Computed values

At the r2SCAN level, Sc3MgIn (space group Cmcm) shows a Drude plasma frequency of 2.08 eV, a Fermi velocity vF (rms) of 2.38 ×10⁵ m/s, a ρ0 × λ of 29.4 ×10⁻¹⁶ Ω m², a lowest free-carrier plasma energy of 1.85 eV, a largest principal value of ωp of 2.24 eV and a best-axis ρλ of 24.5 ×10⁻¹⁶ Ω m². At the r2SCAN level, orthorhombic Cu2PdTe4 (space group Imma) shows a Drude plasma frequency of 3.76 eV, a Fermi velocity vF (rms) of 4.71 ×10⁵ m/s, a ρ0 × λ of 17.2 ×10⁻¹⁶ Ω m², a lowest free-carrier plasma energy of 3.68 eV, a largest principal value of ωp of 3.89 eV and a best-axis ρλ of 16.2 ×10⁻¹⁶ Ω m².